Calculated properties

With r2SCAN, we obtain for Cu substituting for Mg (site 1 of 3) in Mg3Ga2SnO8 [Cm] (1 in 6) a unit-cell parameter a of 16.83 angstrom, a lattice parameter b of 3.290 angstrom, a cell length c of 5.663 angstrom, an average of the 4 shortest interatomic distances from the doping site of 1.988 angstrom and a lattice volume change on a per-atom basis of -0.219 %.

Calculations on a neutral Co-site vacancy (V_Co) (site 1 of 2) in Al3CoIrRh [Pmm2] (48-atom cell) with r2SCAN yield a density of electronic states g(E) within roughly 0.4 eV on either side of the Fermi level of 0.246 states/eV per atom, a spin polarization near EF of 24.74 % and a highest spin magnetic moment among all atomic sites of 0.826 Bohr magnetons.

With r²SCAN+D3(BJ)-ATM, we obtain for Ga substituting for Te in SnTeS4 [Pmn21] (1 in 4) (remark: doubtful) a total spin moment per cell of 0.451 Bohr magnetons and a highest spin magnetic moment among all atomic sites of 0.057 Bohr magnetons.

Calculations on Mn substituting for Ni (site 1 of 2) in RhNi3Al4 [P4/mmm] (1 in 12) with PET-OMat-S (machine-learned potential) yield a ΔE_sub of 0.89 eV.

With r²SCAN+SOC, we obtain for the (11-20) surface of BaPd2Au [R-3m] (11.6 Å film) (remark: doubtful: it includes the strain energy of another functional's geometry) a γ_surf of 0.95 J m⁻².

Calculations on an In atom occupying a Sn lattice site (In_Sn) in AsSbSnZn [Cc] (1 in 8) with r2SCAN yield a unit-cell parameter a of 8.609 angstrom, a lattice parameter b of 8.597 angstrom, a cell length c of 7.436 angstrom, an average of the 4 shortest interatomic distances from the doping site of 2.724 angstrom and a lattice volume change on a per-atom basis of -0.252 %.

Calculations on the (001) surface plane of Cl3RbSr [Pnma] (7.6 Å film) with HSE06 yield an IP of 7.56 eV.

Calculations on the (100) surface plane of AsFeK [P4/nmm] (9.6 Å film) with LDA (remark: doubtful: it includes the strain energy of another functional's geometry) yield a γ_surf of 0.76 J m⁻².

Calculations on the (001) surface of CoCrP2 [P21/m] (5.8 Å film) with N12 yield a density of electronic states g(E) within roughly 0.2 eV on either side of the Fermi level of 0.798 states/eV per atom, a spin polarization near EF of -22.05 % and a highest spin magnetic moment among all atomic sites of 1.136 Bohr magnetons.

With LDA, we obtain for a Br atom occupying a S lattice site (Br_S) (site 8 of 8) in ordered Hf0.25Zr0.5Ti0.25S2 [P1] (1 in 16) (remark: doubtful: it includes the strain energy of another functional's geometry) a ΔE_sub of -0.22 eV.

With r2SCAN, we obtain for an O atom occupying a F lattice site (O_F) (6-fold site) in F5PdRb2 [P4/mmm] (1 in 20) a ΔE_sub of 2.26 eV.

With PBEsol, we obtain for YZr2N3 [I4/mmm] a formation energy per atom of -1.89 eV atom⁻¹.

With MACE-MPA-0 (machine-learned potential), we obtain for CHfN2Nb3 [Imm2] a VRH shear modulus G of 113.3 GPa, a Young's modulus (Voigt–Reuss–Hill average) of 296.4 GPa, a ν (Hill average) of 0.308, a longitudinal wave speed cL in a polycrystal of 6.589 km/s, a transverse sound velocity vt of the polycrystalline aggregate of 3.471 km/s and a θD from the mean sound velocity of 497.3 K.

Calculations on a neutral Hf-on-Zr antisite in Hf2ZrSiC4 [P3m1] (32-atom cell) with HSE06 yield a computed largest energy gap near the Fermi level of 1.770 eV and a computed energy gap between occupied and unoccupied states of 1.770 eV.

Calculations on RuTa2 [P4/mmm] with PBEsol yield a density of electronic states g(E) within roughly 0.2 eV on either side of the Fermi level of 0.830 states/eV per atom.

Calculations on ZrPtNiPd3 [R3m] with EAM (force field) (remark: doubtful: the cell and its end members may not have kept one structure) yield a mixing energy relative to ZrPtNi4 and ZrPtPd4 in the F-43m structure of 47.52 meV/atom.